compound & symmetry & functional & result & measured \\
\hline
In3 Rh1 Y8 & #186 & r²SCAN & per-atom electron population of the occupied In(5p) states 2.6; occupied In 5p band center relative to the Fermi level -1.78 eV & - \\
F9 Mn1 Tl3 V2 & #164 & r2SCAN+U shifted to the HSE06 gap & static refractive index n(0) 1.80; high-frequency dielectric constant ε∞ 3.26; optical constant n at 589 nm 1.84; double refraction at long wavelengths 0.001; birefringence value (Δn) at λ = 589 nm 0.001; direct absorption edge (α = 1 μm⁻¹) 3.46 eV & - \\
AuNbSe2 & P63/mmc & r²SCAN & minimum Au–Se interatomic distance 2.44 angstrom; minimum Nb–Se interatomic distance 2.59 angstrom & - \\
Br6 Pt1 Sr1 & #15 & r2SCAN+rVV10 shifted to the HSE06 gap & computed excess of the optical onset over the energy gap 0.13 eV; direct absorption edge (α = 10 μm⁻¹) 2.75 eV; direct contribution to the absorption coefficient at 589 nm 0.00 per μm; ideal solar cell efficiency for a 0.5 μm thick absorber with direct absorption only 12.1 % & - \\
Y3CmV4O16 & #21 & r²SCAN & fully spin-polarised energy range at the top of the valence band 0.80 eV; opposite-spin conduction band edge above the CBM 0.05 eV & - \\
RbLi2MnCl6 & P1 & r2SCAN+U+rVV10 & computed band-gap energy 0.88 eV & - \\
Cl6 Hg1 Pd1 Tl2 & #12 & r2SCAN+rVV10 shifted to the HSE06 gap & static refractive index n(0) 2.07; high-frequency dielectric constant ε∞ 4.30; optical constant n at 589 nm 2.18; double refraction at long wavelengths 0.068; birefringence value (Δn) at λ = 589 nm 0.090; Abbe value 10 & - \\
Ga5 La1 Pt2 & #71 & r²SCAN & optical dielectric constant (real part, 633 nm) -1.9; imaginary dielectric function ε2(633 nm) 24 & - \\
As2 Ni7 V1 & #139 & r²SCAN & density of states at the Fermi energy 0.62 per eV per atom & - \\
triplite-type Co2(PO4)F & #15 & r2SCAN+U & second-order elastic constant C11 198 GPa; second-order elastic constant C12 96.0 GPa; second-order elastic constant C13 105 GPa; second-order elastic constant C22 204 GPa; second-order elastic constant C23 86.0 GPa; second-order elastic constant C33 216 GPa & - \\
Rh16 Si7 Zr6 & #225 & r²SCAN & density of states at the Fermi energy 0.50 per eV per atom & - \\
Co2 Sn3 & #15 & r²SCAN & second-order elastic constant C46 -6.0 GPa & - \\
orthorhombic-I zirconia & #61 & r²SCAN & bulk modulus (K) 200 GPa & bulk modulus 220 GPa (orthorhombic-I, powder, isothermal, high-pressure phase, extrapolated to zero pressure, K' assumed 5, diamond anvil cell XRD) \\
Al7 Y3 Zn4 & #12 & r²SCAN & plasma frequency ωp 4.07 eV; square root of the mean-square Fermi velocity 5.56 ×10⁵ m/s; ρ0 × λ 17.9 ×10⁻¹⁶ Ω m²; minimum plasma energy ħω_p 3.34 eV; maximum Drude plasma frequency 4.72 eV; product of resistivity and electron mean free path along the most favourable axis 13.9 ×10⁻¹⁶ Ω m² & - \\
La1 Mg4 Pd2 & #136 & r²SCAN & E_f -0.53 eV per atom & - \\
F11 U1 Zr2 & #72 & r2SCAN+U shifted to the HSE06 gap & static refractive index n(0) 1.60; high-frequency dielectric constant ε∞ 2.55; optical constant n at 589 nm 1.79; double refraction at long wavelengths 0.033; birefringence value (Δn) at λ = 589 nm 0.157; direct absorption edge (α = 1 μm⁻¹) 2.08 eV & - \\